Calculated properties

* hexagonal AlCNbZr [P6_3mc], molybdenum substitutional on niobium, site fraction 1/8: r²SCAN+SOC (remark: doubtful: it includes the strain energy of another functional's geometry) substitution energy 0.88 eV
* rhombohedral C5Mo2Si2Ti [R3m], indium substitutional on titanium, site fraction 1/4: vdW-DF-cx (remark: doubtful: it includes the strain energy of another functional's geometry) substitution energy 3.26 eV